Computed values

1. β-Si3N4: DFT-PBEsol a-axis length 7.627 angstrom, c-axis lattice parameter 2.911 angstrom; vs expt.: a = 7.61, c = 2.91 Å (β)
2. In5AlP4As2 (space group P3m1), Si_As defect (next to 4 In), 1/8 substitution: DFT (r2SCAN) a-axis length 4.152 angstrom, c-axis lattice parameter 20.60 angstrom, average distance from the impurity site to the 4 nearest atoms 2.563 angstrom, lattice volume change on a per-atom basis -0.188 %
3. SnSi7 (space group P-43m), In_Sn defect, 1/4 substitution: DFT-PBE a-axis length 5.610 angstrom, average distance from the impurity site to the 4 nearest atoms 2.536 angstrom, lattice volume change on a per-atom basis -0.052 %
4. β-GaAlO3: DFT-PBEsol a-axis length 12.03 angstrom, b lattice parameter 2.965 angstrom, c-axis lattice parameter 5.732 angstrom, volumetric mass density 4.850 g/cm^3, mean NN distance 1.848 angstrom, β (conventional cell) 104.2 degrees